AuCu3-type LuPd3 by DFT-r2SCAN -> G-modulus 56 GPa, Young's modulus 149 GPa
VMo5 (space group Cmmm) by DFT-r2SCAN -> G-modulus 117 GPa, Young's modulus 307 GPa
K2V3O8 (space group P-1) by r²SCAN+U -> G-modulus 17 GPa, Young's modulus 44 GPa
Al6 Nb1 Zr1 (space group P4/mmm, No. 123) by DFT-r2SCAN -> G-modulus 105 GPa, Young's modulus 245 GPa
O9 Ti3 Y2 (space group Pmc21, No. 26) by DFT-r2SCAN -> G-modulus 83 GPa, Young's modulus 214 GPa
ZrCuSiP (space group P4/nmm) by DFT-r2SCAN -> G-modulus 97 GPa, Young's modulus 237 GPa
hexagonal titanium diboride by DFT-r2SCAN -> G-modulus 266 GPa, Young's modulus 596 GPa; vs measured: shear modulus 263 GPa, Young's modulus 530 GPa (ceramic, 298 K, approximate, sonic velocity)
Mo2 O11 V2 (space group R-3m, No. 166) by r²SCAN+rVV10 -> G-modulus 32 GPa, Young's modulus 82 GPa
Hf2 O1 (space group Pnnm, No. 58) by DFT-r2SCAN -> G-modulus 119 GPa, Young's modulus 293 GPa
Ca1 Cu4 Pt1 (space group Cmmm, No. 65) by DFT-r2SCAN -> G-modulus 55 GPa, Young's modulus 144 GPa
Al4 Ca1 (space group I4/mmm, No. 139) by DFT-PBEsol -> G-modulus 23 GPa, Young's modulus 61 GPa
ordered CdSiAs1.5P0.5 (space group C2, No. 5) by DFT-r2SCAN -> G-modulus 36 GPa, Young's modulus 94 GPa
Hg1 Mg2 S3 (space group Fdd2, No. 43) by r²SCAN+rVV10 -> G-modulus 18 GPa, Young's modulus 49 GPa
Ba1 Ge3 Pt1 (space group I4mm, No. 107) by DFT-r2SCAN -> G-modulus 46 GPa, Young's modulus 116 GPa
Ca3 Ir2 Mn2 O12 (space group P1, No. 1) by DFT-r2SCAN -> G-modulus 88 GPa, Young's modulus 225 GPa
Ta7Cr (space group R-3m) by DFT-r2SCAN -> G-modulus 70 GPa, Young's modulus 186 GPa